## [Ru(C2H8N2)(OH)(H2O)3]²⁺(aq), octahedral, doublet, ligand bound by 2 amine N; ligand, in any protonation state: ethylenediamine
B3LYP-D4/C-PCM with 12 explicit outer waters results
average Ru–N(amine) bond length: 2.088 angstrom
mean Ru–OH bond distance: 1.971 angstrom
mean Ru–O(H2O) bond length: 2.111 angstrom
number of solute–H···OH₂ hydrogen bonds to the outer waters: 9
count of accepted hydrogen bonds from outer-sphere water: 2